Computed values

With ωB97M-V//ωB97X-D3(BJ), we obtain for the gas-phase ion-pair formation e⁻ + Et2S → CH3CH2S⁻ + C2H5⁺ + e⁻ (parent molecule: diethyl sulfide) (remark: not checked against measurements) a thermochemical threshold energy at 0 K of 9.16 eV.
With r2SCAN-D4//ωB97X-D3(BJ), we obtain for the gas-phase dissociative electron attachment e⁻ + GaF2(OH) → GaF(OH) + F⁻ (remark: not checked against measurements) a thermochemical threshold energy at 0 K of 1.84 eV.
With B2GP-PLYP-D3(BJ)//ωB97X-D3(BJ), we obtain for the gas-phase dissociative ionization e⁻ + PGMEA → CH3OCH2CH(CH3)OCO⁺ (as loosely held pieces) + CH3 + 2 e⁻ (parent molecule: 1-methoxy-2-propyl acetate) (remark: this method's mean absolute error is over its lab check's limit) a thermochemical threshold energy at 0 K of 9.70 eV.
Calculations on MoSCl2⁻ formation by electron attachment to gas-phase MoSCl3 with loss of a neutral chlorine atom with PBE0-D3(BJ)//ωB97X-D3(BJ) (remark: not checked against measurements) yield a thermochemical threshold energy at 0 K of 0.90 eV.
Calculations on Cl⁺ fragment ion production via e⁻ + TiCl3(NH3) → TiCl2(NH3) + Cl⁺ + 2e⁻ in the gas phase with PBE0-D3(BJ)//ωB97X-D3(BJ) (remark: not checked against measurements) yield a thermochemical threshold energy at 0 K of 17.42 eV.
Calculations on H⁺ fragment ion production via e⁻ + HNiPr2 → (CH3)2CHNHC(CH3)2 + H⁺ + 2e⁻ in the gas phase (parent molecule: diisopropylamine) with CCSD(T)//ωB97X-D3(BJ) yield a thermochemical threshold energy at 0 K of 17.43 eV.
Calculations on the gas-phase ion-pair formation e⁻ + Ru(CO)(CNMe) → Ru(CNMe)⁻ + CO⁺ + e⁻ (CNMe: methyl isocyanide) with ωB97M-V//ωB97X-D3(BJ) (remark: not checked against measurements; a ground state's spin is unsure) yield a thermochemical threshold energy at 0 K of 15.23 eV.
With r2SCAN-D4//ωB97X-D3(BJ), we obtain for the gas-phase dissociative electron attachment e⁻ + Hthd → (CH3)3CC(O)CHC(OH)C(CH2)(CH3)2 + H⁻ (parent molecule: 2,2,6,6-tetramethyl-3,5-heptanedione (enol)) (remark: not checked against measurements) a thermochemical threshold energy at 0 K of 3.44 eV.